DFT results

Crystal  System  Method  Remark  Result
MnP-type NiSi(010)/28.1 O atoms per nm²/MnP-type NiSi(010) junction  bottom-to-top order, close-packed directions parallel  DFT-PBEsol  the same calculation in r2SCAN missed its lab check; an idealized interface; the parted faces rebuild; a lower structure may exist  W_sep (weakest cleavage plane) 0.86 J/m²
Ga dangling bond with two As and one O back-bond near the Al₂O₃/Ga-terminated GaAs(001) interface  0.8 Å into the GaAs from interface 1, the upper cation-terminated (001) face of GaAs against Al2O3, total charge 0, reaction: Ga• + H2O → Ga-OH + H  DFT-r2SCAN  one path at one site in one model; the released atom ends up bonded, not free; an end point may not be fully relaxed; the path dips below its start; the products have a lower arrangement; only H's modes are counted, with one too many at the saddle; not checked against measurements  ZPE correction to the forward barrier (H) -0.089 eV; ZPE correction to Ea,fwd with D in place of H -0.063 eV; ZPE(transition state) − ZPE(final state) for hydrogen 0.022 eV; zero-point shift of the backward barrier, ²H 0.016 eV; ZPE correction to ΔE_rxn with ordinary hydrogen (protium) -0.111 eV; reaction-energy shift from zero-point motion for ²H -0.079 eV
amorphous In₂O₃  O atom (of a hydroxyl; neighbours In at 2.10 Å (which has 4 O), In at 2.13 Å (5 O); H at 0.983 Å; 0.98 Å from the defect) at interstitial H (charge +1; as a hydroxyl; nearest metals In at 2.7 Å, In at 2.8 Å, In at 3.1 Å, In at 3.2 Å and In at 3.2 Å)  LAK ΔSCF on r²SCAN geometries  a learned potential made the glass; includes a lasting rearrangement of the glass; without the cell's charged background, about 0.2 eV higher per unit of positive charge  XPS chemical shift ΔEb of the O 1s level relative to its mean in the defect-free film 2.04 eV
RuH₂(PF₃)₂ adsorbed on the Al-terminated RuAl(100) surface precovered with 7.4 Al atoms/nm²  simulation cell of 1.07 nm² in the surface plane  rev-vdW-DF2  -  closest Ru(ads)–Al(surf) contact 2.56 Å; closest H(ads)–Al(surf) contact 1.81 Å; d_Ru–P of the adsorbed species 2.22 Å; longest F-P bond length in the adsorbate 1.62 Å; longest Ru-H bond length in the adsorbate 1.70 Å
thermal ALD of Ir on Ir(111) from IrH(PF3)4, then HCOOH  doses: 10 Pa for 2 s then 100 Pa for 10 s, with 5 s purges  a mean-field microkinetic model on optB88-vdW//rev-vdW-DF2 (worse than guessing on published processes)  this model missed its lab check; unlimited, CVD-like growth from an endless supply of gas, with solid C favoured; not yet steady  net growth per cycle of iridium at a deposition temperature of 200 °C 0.36 atoms/nm²
abstraction SiH(CH₃)₃(g) + O(g) → SiH(CH₂)(CH₃)₂(g) + OH(g)  -  ωB97X-D3(BJ)  -  ΔS‡ for the triplet channel referenced to the isolated reactants (T = 298 K, p = 1 bar) -109.5 J/(mol K); ZPE(TS) − ZPE(separated reactants) for the triplet channel -15.7 kJ mol⁻¹
bare copper(111)  RuO4 adsorbed on a full inhibitor layer of pyridine (bound by pyridine → C5H4N* + ½ H2; 4.7 per nm²), less one molecule per cell,, lateral cell area: 1.48 nm²  r²SCAN+rVV10  -  minimum interatomic distance between O of the adsorbed molecule and Cu of the substrate surface 1.92 Å; z(Ru, precursor) − z(top heavy atom, undisturbed layer) -1.7 Å; adsorbate net charge from Bader analysis -1.81 e
hydrogen-terminated 4H-SiC(0001) surface with one H bonded to each topmost Si  butanethiol adsorbed, supercell area 0.98 nm², p_gas = 10 Pa  transition-state theory on rev-vdW-DF2//r²SCAN+rVV10  not checked against measurements; on the hexagonally stacked one of this polytype's two terraces  log₁₀ of the equilibrium fractional surface coverage of the undissociated molecule at 250 °C, reactions excluded -9.5